With HSE06 hybrid DFT, we obtain for Sc₂CO (Fd3̄m, #227) a theoretical direct band gap of 0.58 eV, a density of 4.10 g/cm^3 and an energy above the lowest-energy combination of other phases of 22 meV per atom. Calculations on GeSiB₅ (001) (C2, #5) with r2SCAN+rVV10 (remark: may be polar) yield a surface energy per unit area of 2.22 J/m2. With r2SCAN meta-GGA, we obtain for ScHfOsIr (F4̄3m, #216) a shear elastic modulus of 109 GPa and a Young's modulus of 278 GPa. With r2SCAN+rVV10, we obtain for Rb₃AgAu₃ (Cmcm, #63) an E_form of -0.21 eV/atom.